With PBE0-D3(BJ)/SMD//B3LYP-D4 with no outer waters, we obtain for the reaction of [Hf(OH)4(H2O)2] with C4H6O6 in water to give [Hf(C4H3O6)(OH)(H2O)3] and 2 H2O (ligand, in any protonation state: L-tartrate) (remark: not checked against measurements, and ωB97M-V/SMD's mean absolute error on binding constants is 8.1 log units) a log K at 25 °C of 9.7.

Calculations on the surface step Rh(CH2CHCH2)* + H* → Rh* + CH3CHCH2* on a Rh(111) surface with optB88-vdW//rev-vdW-DF2 (remark: the same calculation in rev-vdW-DF2 missed its lab check; the saddle is only one stage's, and another may be higher; DFT didn't follow the whole path) yield a transition-state energy relative to the separately adsorbed reactants of 0.68 eV.

Calculations on Si3N4 [P63/m] (β-Si3N4 type, strained along the (0001) normal, no transverse cell relaxation) with DFT (r2SCAN) (remark: on a coarse k-mesh that may miss the band edges) yield a band gap at the r2SCAN maximum stress of 1.48 eV.

With LAK on r2SCAN geometries, we obtain for an O atom (bonded to 1 In and 2 Zn; 3.90 Å from the defect) at interstitial H (charge +1; as a hydroxyl; nearest metals Zn at 2.5 Å, In at 2.7 Å, Zn at 2.8 Å, Ga at 3.0 Å and Zn at 3.0 Å) in In-Ga-Zn oxide (amorphous, 1:3:2 metal atomic ratio) (remark: such values missed their lab check; a learned potential made the glass) a ¹⁷O quadrupolar coupling constant C_Q of 4.95 MHz.

Calculations on the initial uptake of HfCl4 after the inhibitor benzotriazole (100 Pa; a full layer wherever it stays) on bare W(110) versus amorphous SiO2 with 4.1 OH per nm² (precursor at 10 Pa) with transition-state theory on rev-vdW-DF2//r2SCAN+rVV10 (no better than guessing on published processes) (remark: this method missed its lab check on sticking probabilities; first steps on ideal surfaces, not a film's selectivity; one patch of a glass that a learned potential made; the slab has a lower form; this approach missed its lab check on selectivity; uptake on SiO2 may be too low; uptake on W(110) may be too high) yield a log10[uptake rate on W(110) / uptake rate on SiO2] at 150 °C of 3.1.

Calculations on substitutional Sn on the Ga sublattice at an anti-phase boundary on (110) in GaSb [F-43m] (charge state +1, relative to its bulk site) with PBEsol on rescaled r2SCAN geometries (VASP) (remark: not checked against measurements) yield a relative energy of the site adjacent to 1 Ga and 3 Sb atoms at a distance of 1.0 Å from the middle of the fault of -0.165 eV and a site energy at 3.3 Å from the fault center with 4 Sb neighbors of 0.015 eV.

Calculations on ZrB2 [P6/mmm] (AlB2 prototype, fully relaxed shear in the (10-10)[0001] slip system) with DFT-PBEsol yield a shear component of the Cauchy stress at an imposed shear strain of 1.4% of 3.73 GPa, a shear component of the Cauchy stress at an imposed shear strain of 3.5% of 9.28 GPa, a shear component of the Cauchy stress at an imposed shear strain of 7% of 18.2 GPa, a shear component of the Cauchy stress at an imposed shear strain of 10.5% of 26.6 GPa, a shear component of the Cauchy stress at an imposed shear strain of 14% of 34.2 GPa and a shear component of the Cauchy stress at an imposed shear strain of 17.5% of 40.7 GPa.

With r2SCAN+rVV10, we obtain for isopropanol adsorbed on clean (0001) facet of Ru (1.01 nm² supercell) an adsorption-induced dipole moment per cell, positive if its positive end points away from the surface of 0.57 e Å, a Δφ on adsorption of -1.03 eV, a ZPE correction to the adsorption energy of 0.00 eV and a harmonic ΔS of adsorption at 250 °C and 1 bar of -160 J/(mol K).

Calculations on the reaction COH* → OH* + C* on Mo/Si-terminated tetragonal MoSi2(110) with rev-vdW-DF2 (remark: this method missed its lab check) yield an energy barrier for the surface reaction from the adsorbed initial state of 0.85 eV.

Calculations on Mg-doped monoclinic Hf0.5Zr0.5O2 (P21/c) with Mg on 9.38% of cation sites and charge-compensating vacancies on 4.69% of O sites (σ = 0, single SQS configuration, Zr15Hf14Mg3O61) with r2SCAN+rVV10 yield a mean q_B(Mg) of 1.77 e, a mean q_B(Hf) of 2.71 e, a mean q_B(Zr) of 2.67 e and a mean q_B(O) of -1.37 e.

With LAK, we obtain for LuPtSn [P-62m] (r2SCAN structure) a ρ₀λ product along a (constant mean free path approximation) of 49.4 ×10⁻¹⁶ Ω m², a resistivity–mean free path product for transport along c, constant-λ approximation of 13.8 ×10⁻¹⁶ Ω m² and a resistivity × mean free path (constant MFP, based on direction-averaged conductivity) of 26.6 ×10⁻¹⁶ Ω m².

Calculations on initially bare wurtzite ZnO(10-10) after substitution of 0.7 O/nm² by S (1.34 nm² surface cell) with r2SCAN+rVV10 yield a ΔE_vac vs. the unmodified surface (referenced to the potential deep in the slab) of 0.12 eV.